Within r2SCAN, Gd2Mo2C3 (space group C2/m) is found to have a density of 8.51 g/cm^3, a cohesive energy E_c of 6.40 eV per atom and an electronic density of states at the Fermi level N(E_F) of 0.24 per eV per atom.
Within r2SCAN+D4, NO3Cl (chlorine nitrate) (space group P212121) is found to have a density of 2.09 g/cm^3 and a formation energy ΔE_cp relative to the most competing phases of 53 meV atom⁻¹.
Within r2SCAN+rVV10, VMoO4F2 (space group P21/m) is found to have a density of 4.32 g/cm^3, a cohesive energy E_c of 5.48 eV per atom and an electronic density of states at the Fermi level N(E_F) of 0.165 per eV per atom.
EuCoC2 (space group Amm2) was studied in r2SCAN, where its density equals 7.48 g/cm^3, its formation energy ΔE_cp relative to the most competing phases equals 5 meV atom⁻¹, its cohesive energy E_c equals 5.71 eV per atom and its electronic density of states at the Fermi level N(E_F) equals 0.31 per eV per atom.